Computed values

Within PBE, Mo$_3$Ti$_3$SiGe$_2$ (P-62m) is found to have an E$_{form}$ of -0.5 eV per atom. SnSi$_6$Ge$_7$ (C2) was studied in PET-OMat-S (machine-learned potential), where its E$_{form}$ equals 0.0 eV per atom. Within MACE-MPA-0 (machine-learned potential), InGa2As3 (C2221) is found to have an E$_{form}$ of -0.3 eV per atom. Within LAK, antiperovskite ZnCNi$_3$ (remark: doubtful: it includes the strain energy of another functional's geometry) is found to have an E$_{form}$ of 0.0 eV per atom. TaC (P63mc) was studied in PET-OMat-S (machine-learned potential), where its E$_{form}$ equals -0.1 eV per atom. In experiments on TaC (Fm-3m), the formation enthalpy is -142.7 kJ/mol (298.15 K). Within MS2, SnZrBa$_2$O$_6$ (P4/mmm) (remark: doubtful: it includes the strain energy of another functional's geometry) is found to have an E$_{form}$ of -3.0 eV per atom. AgAu (P-6m2) was studied in revPBE, where its E$_{form}$ equals 0.0 eV per atom. Experimentally, Ag0.5Au0.5 (alloy, Fm-3m) has a formation enthalpy of -0.95 kcal/mol, or -0.0412 eV/atom (solid solution). Na3SI (Pm-3m) was studied in PET-MAD-S 1.6 (machine-learned potential), where its E$_{form}$ equals -1.4 eV per atom. Within PBEsol, ZnOsYLu (F-43m) (remark: doubtful) is found to have an E$_{form}$ of -0.3 eV per atom. NiBrI (R3m) was studied in PBE (remark: doubtful: it includes the strain energy of another functional's geometry), where its E$_{form}$ equals -0.4 eV per atom. Within LDA, GePb$_3$C$_6$ (R3m) is found to have an E$_{form}$ of 1.1 eV per atom. Within LDA, Sb$_2$S$_3$ (C2/m) is found to have an E$_{form}$ of -0.3 eV per atom. Experimentally, Sb2S3 (amorphous) has a formation enthalpy of -151 kJ/mol (298 K, orange form). SnHgSeTe (P4/mmm) was studied in PBEsol, where its E$_{form}$ equals -0.2 eV per atom. WMoN2 (P63/mmc) was studied in PBE (remark: doubtful: it includes the strain energy of another functional's geometry), where its E$_{form}$ equals -0.3 eV per atom. BeCd3O4 (Cm) was studied in PBE, where its E$_{form}$ equals -1.3 eV per atom. Ba2SbTaO6 (P4/mmm) was studied in r2SCAN, where its E$_{form}$ equals -2.7 eV per atom. Within PBE+D3(BJ), BiSb$_3$Se$_2$Te$_4$ (Cm) (remark: doubtful: it includes the strain energy of another functional's geometry) is found to have an E$_{form}$ of -0.2 eV per atom. NaP (P4/mmm) was studied in SCAN, where its E$_{form}$ equals -0.1 eV per atom. MoMnSr$_2$O$_6$ (P2$_1$/c) was studied in PBE+U, where its E$_{form}$ equals -2.7 eV per atom. ScBN2 (P-6m2) was studied in LDA (remark: doubtful: it includes the strain energy of another functional's geometry), where its E$_{form}$ equals -0.5 eV per atom. Zr$_2$PbCaO$_6$ (Amm2) was studied in PBEsol, where its E$_{form}$ equals -2.9 eV per atom. PdFeZr (Imma) was studied in PBE, where its E$_{form}$ equals -0.3 eV per atom. Ca3HfZr2O9 (Cmmm) was studied in SevenNet-l3i5 (machine-learned potential), where its E$_{form}$ equals -3.1 eV per atom. Within PET-OMat-S (machine-learned potential), CsAgMoS4 (F-43m) is found to have an E$_{form}$ of -0.5 eV per atom. V$_2$PbCaO$_6$ (Amm2) was studied in PBE+U, where its E$_{form}$ equals -2.5 eV per atom. ordered InAs$_{0.25}$Sb$_{0.75}$ (P-4m2) was studied in PET-MAD-S 1.6 (machine-learned potential), where its E$_{form}$ equals -0.3 eV per atom. AlFeLa$_2$O$_6$ (C2/m) was studied in LDA (remark: doubtful: it includes the strain energy of another functional's geometry), where its E$_{form}$ equals -3.1 eV per atom. VTaSe$_5$ (I4mm) was studied in PBEsol (remark: doubtful: it includes the strain energy of another functional's geometry), where its E$_{form}$ equals -0.1 eV per atom. Within PBEsol+D3, In4TeSe2S (P3m1) is found to have an E$_{form}$ of -0.5 eV per atom. Within MACE-MPA-0 (machine-learned potential), CaMg4Sc (P-6m2) is found to have an E$_{form}$ of 0.0 eV per atom. Within MS2, Hf$_3$Ta$_2$Si (P6$_3$/mmc) (remark: doubtful: it includes the strain energy of another functional's geometry) is found to have an E$_{form}$ of 0.1 eV per atom. In3GaSb3As (Amm2) was studied in vdW-DF-cx (remark: doubtful: it includes the strain energy of another functional's geometry), where its E$_{form}$ equals 0.0 eV per atom.